Simulation summary

[HSEsol] alpha-Al2O3 (R-3c), Y on Al's site, in its lowest form at each charge (remark: the supercell may bias an open shell's anisotropy; not checked against measurements): minimum principal component of the elastic dipole tensor, charge state +1, Fermi level at the valence band maximum (positive for expansion) = 19.8 eV, intermediate principal value of the force dipole tensor (elastic dipole, positive for dilation of the crystal) in the +1 charge state, EF at the valence band top = 21.8 eV, largest principal value of the elastic dipole tensor in charge state +1 with the Fermi level at the VBM (positive for lattice expansion) = 25.6 eV
[HSE06] 3C-silicon carbide (F-43m, no. 216), point defect Fe_i, at the energy minimum of the migration path (remark: not checked against measurements): lowest principal value of the force dipole tensor at defect charge q = 0 (positive when it dilates the crystal) = 11.9 eV, median of the three elastic dipole tensor eigenvalues for the defect with charge 0 (positive when the crystal tends to expand) = 14.9 eV, largest principal value of the elastic dipole tensor in charge state 0 (positive for lattice expansion) = 14.9 eV
[r2SCAN] boron nitride (BN) (F-43m, no. 216), H_i-Si_B complex, most stable geometry for each charge state (remark: the pair may not be bound; not checked against measurements): minimum principal component of the elastic dipole tensor, charge state +2, Fermi level at the valence band maximum (positive for expansion) = 21.5 eV, intermediate principal value of the force dipole tensor (elastic dipole, positive for dilation of the crystal) in the +2 charge state, EF at the valence band top = 22.6 eV, largest principal value of the elastic dipole tensor in charge state +2 with the Fermi level at the VBM (positive for lattice expansion) = 42.5 eV
[r2SCAN] monoclinic HfO2 (P21/c), C on O's site, in its lowest form at each charge (remark: not checked against measurements): minimum principal component of the elastic dipole tensor, charge state -2, Fermi level at the valence band maximum (positive for expansion) = 5.9 eV, intermediate principal value of the force dipole tensor (elastic dipole, positive for dilation of the crystal) in the -2 charge state, EF at the valence band top = 8.3 eV, largest principal value of the elastic dipole tensor in charge state -2 with the Fermi level at the VBM (positive for lattice expansion) = 16.5 eV
[HSE06] diamond cubic silicon, Fe_i-B_Si complex, most stable geometry for each charge state: lowest principal value of the force dipole tensor at defect charge q = 0 (positive when it dilates the crystal) = -8.6 eV, median of the three elastic dipole tensor eigenvalues for the defect with charge 0 (positive when the crystal tends to expand) = -6.8 eV, largest principal value of the elastic dipole tensor in charge state 0 (positive for lattice expansion) = -6.8 eV
[DD-r2SCAN] carbon (C) (Fd-3m, no. 227), O_C-As_C complex, most stable geometry for each charge state: minimum principal component of the elastic dipole tensor, charge state +1, Fermi level at the valence band maximum (positive for expansion) = 8.0 eV, intermediate principal value of the force dipole tensor (elastic dipole, positive for dilation of the crystal) in the +1 charge state, EF at the valence band top = 34.3 eV, largest principal value of the elastic dipole tensor in charge state +1 with the Fermi level at the VBM (positive for lattice expansion) = 66.3 eV
[PBEsol] C54 titanium disilicide, point defect Ag_Ti (remark: not checked against measurements): lowest principal value of the force dipole tensor (positive when it dilates the crystal) = 0.7 eV, second-largest principal component of the elastic dipole tensor (positive if the defect expands the lattice) = 4.5 eV, maximum eigenvalue of the elastic dipole tensor Pij (positive = expansive) = 5.4 eV
[r2SCAN] C-type yttria, H_i-N_O complex, most stable geometry for each charge state (remark: the pair may not be bound; the supercell may bias an open shell's anisotropy; not checked against measurements): minimum principal component of the elastic dipole tensor, charge state +3, Fermi level at the valence band maximum (positive for expansion) = 4.3 eV, intermediate principal value of the force dipole tensor (elastic dipole, positive for dilation of the crystal) in the +3 charge state, EF at the valence band top = 9.3 eV, largest principal value of the elastic dipole tensor in charge state +3 with the Fermi level at the VBM (positive for lattice expansion) = 14.3 eV
[HSE06] monoclinic gallium(III) oxide, point defect Ge_i, at the energy minimum of the migration path (remark: a rival form or path lies close; not checked against measurements): minimum principal component of the elastic dipole tensor, charge state +2, Fermi level at the valence band maximum (positive for expansion) = 20.2 eV, intermediate principal value of the force dipole tensor (elastic dipole, positive for dilation of the crystal) in the +2 charge state, EF at the valence band top = 20.8 eV, largest principal value of the elastic dipole tensor in charge state +2 with the Fermi level at the VBM (positive for lattice expansion) = 24.3 eV
[HSE06] monoclinic zirconium dioxide (P21/c, no. 14), point defect Ge_Zr, most stable geometry for each charge state (remark: the supercell may bias an open shell's anisotropy; not checked against measurements): minimum principal component of the elastic dipole tensor, charge state +1, Fermi level at the valence band maximum (positive for expansion) = -13.4 eV, intermediate principal value of the force dipole tensor (elastic dipole, positive for dilation of the crystal) in the +1 charge state, EF at the valence band top = -4.0 eV, largest principal value of the elastic dipole tensor in charge state +1 with the Fermi level at the VBM (positive for lattice expansion) = 1.7 eV
[DD-r2SCAN] α-quartz silicon dioxide (P3221, no. 154), F_O-B_Si complex, most stable geometry for each charge state (remark: not checked against measurements): lowest principal value of the force dipole tensor at defect charge q = 0 (positive when it dilates the crystal) = -4.0 eV, median of the three elastic dipole tensor eigenvalues for the defect with charge 0 (positive when the crystal tends to expand) = -2.8 eV, largest principal value of the elastic dipole tensor in charge state 0 (positive for lattice expansion) = 2.3 eV
[PBEsol] FeSi-type cobalt monosilicide, point defect Pd_Co (remark: not checked against measurements): lowest principal value of the force dipole tensor (positive when it dilates the crystal) = 8.3 eV, second-largest principal component of the elastic dipole tensor (positive if the defect expands the lattice) = 8.3 eV, maximum eigenvalue of the elastic dipole tensor Pij (positive = expansive) = 10.7 eV
[r2SCAN] B4 zinc(II) oxide, point defect Mo_Zn, most stable geometry for each charge state (remark: not checked against measurements): minimum principal component of the elastic dipole tensor, charge state +3, Fermi level at the valence band maximum (positive for expansion) = 12.8 eV, intermediate principal value of the force dipole tensor (elastic dipole, positive for dilation of the crystal) in the +3 charge state, EF at the valence band top = 19.3 eV, largest principal value of the elastic dipole tensor in charge state +3 with the Fermi level at the VBM (positive for lattice expansion) = 19.7 eV
[DD-r2SCAN] A-type lanthana, point defect Al_La, most stable geometry for each charge state (remark: the supercell may bias an open shell's anisotropy; unreliable, as a carrier is only weakly bound; not checked against measurements): minimum principal component of the elastic dipole tensor, charge state -1, Fermi level at the valence band maximum (positive for expansion) = -8.0 eV, intermediate principal value of the force dipole tensor (elastic dipole, positive for dilation of the crystal) in the -1 charge state, EF at the valence band top = -6.9 eV, largest principal value of the elastic dipole tensor in charge state -1 with the Fermi level at the VBM (positive for lattice expansion) = 1.4 eV
[r2SCAN] hexagonal gallium(III) nitride, point defect Ta_i, most stable geometry for each charge state (remark: the same atoms are lower as another defect; not checked against measurements): minimum principal component of the elastic dipole tensor, charge state +3, Fermi level at the valence band maximum (positive for expansion) = 21.7 eV, intermediate principal value of the force dipole tensor (elastic dipole, positive for dilation of the crystal) in the +3 charge state, EF at the valence band top = 32.9 eV, largest principal value of the elastic dipole tensor in charge state +3 with the Fermi level at the VBM (positive for lattice expansion) = 33.5 eV
[RPBE] fcc copper, V_Cu-Zn_Cu complex, at the energy minimum of the migration path (remark: a rival form or path lies close; the same calculation in PBEsol missed its lab check): lowest principal value of the force dipole tensor (positive when it dilates the crystal) = -1.8 eV, second-largest principal component of the elastic dipole tensor (positive if the defect expands the lattice) = -1.6 eV, maximum eigenvalue of the elastic dipole tensor Pij (positive = expansive) = -1.2 eV
[HSE06] wurtzite AlN (P63mc), Mn on Al's site, in its lowest form at each charge (remark: not checked against measurements): minimum principal component of the elastic dipole tensor, charge state +1, Fermi level at the valence band maximum (positive for expansion) = -3.9 eV, intermediate principal value of the force dipole tensor (elastic dipole, positive for dilation of the crystal) in the +1 charge state, EF at the valence band top = 2.3 eV, largest principal value of the elastic dipole tensor in charge state +1 with the Fermi level at the VBM (positive for lattice expansion) = 3.8 eV
[HSE06] beta-silicon nitride (P63/m, no. 176), point defect Ge_N, most stable geometry for each charge state (remark: not checked against measurements): minimum principal component of the elastic dipole tensor, charge state +3, Fermi level at the valence band maximum (positive for expansion) = -11.0 eV, intermediate principal value of the force dipole tensor (elastic dipole, positive for dilation of the crystal) in the +3 charge state, EF at the valence band top = 8.3 eV, largest principal value of the elastic dipole tensor in charge state +3 with the Fermi level at the VBM (positive for lattice expansion) = 17.5 eV
[r2SCAN] cubic tantalum monocarbide, point defect H_i, at the energy minimum of the migration path (remark: not checked against measurements): lowest principal value of the force dipole tensor (positive when it dilates the crystal) = 4.1 eV, second-largest principal component of the elastic dipole tensor (positive if the defect expands the lattice) = 8.3 eV, maximum eigenvalue of the elastic dipole tensor Pij (positive = expansive) = 8.3 eV
[DD-r2SCAN] InGaZnO4 (P2/m), Al on Ga's site, with its cations ordered, in its lowest form at each charge (remark: not checked against measurements): lowest principal value of the force dipole tensor at defect charge q = 0 (positive when it dilates the crystal) = -4.2 eV, median of the three elastic dipole tensor eigenvalues for the defect with charge 0 (positive when the crystal tends to expand) = -3.8 eV, largest principal value of the elastic dipole tensor in charge state 0 (positive for lattice expansion) = -3.5 eV
[DD-r2SCAN] rutile SnO2 (P42/mnm), N on O's site next to a vacancy of O, in its lowest form at each charge (remark: not checked against measurements): minimum principal component of the elastic dipole tensor, charge state +1, Fermi level at the valence band maximum (positive for expansion) = -2.3 eV, intermediate principal value of the force dipole tensor (elastic dipole, positive for dilation of the crystal) in the +1 charge state, EF at the valence band top = 7.3 eV, largest principal value of the elastic dipole tensor in charge state +1 with the Fermi level at the VBM (positive for lattice expansion) = 9.1 eV
[DD-r2SCAN] diamond-cubic Ge (Fd-3m), P on Ge's site next to interstitial H, in its lowest form at each charge: lowest principal value of the force dipole tensor at defect charge q = 0 (positive when it dilates the crystal) = -0.5 eV, median of the three elastic dipole tensor eigenvalues for the defect with charge 0 (positive when the crystal tends to expand) = -0.5 eV, largest principal value of the elastic dipole tensor in charge state 0 (positive for lattice expansion) = 4.6 eV
[DD-r2SCAN] bixbyite In2O3 (Ia-3), Mg on In's site next to a vacancy of O, in its lowest form at each charge (remark: not checked against measurements): minimum principal component of the elastic dipole tensor, charge state +1, Fermi level at the valence band maximum (positive for expansion) = -5.1 eV, intermediate principal value of the force dipole tensor (elastic dipole, positive for dilation of the crystal) in the +1 charge state, EF at the valence band top = -1.5 eV, largest principal value of the elastic dipole tensor in charge state +1 with the Fermi level at the VBM (positive for lattice expansion) = 0.0 eV
[PBEsol] rock-salt titanium mononitride, V_Ti-In_Ti complex, at the energy minimum of the migration path (remark: a rival form or path lies close; not checked against measurements): lowest principal value of the force dipole tensor (positive when it dilates the crystal) = 6.1 eV, second-largest principal component of the elastic dipole tensor (positive if the defect expands the lattice) = 6.3 eV, maximum eigenvalue of the elastic dipole tensor Pij (positive = expansive) = 9.1 eV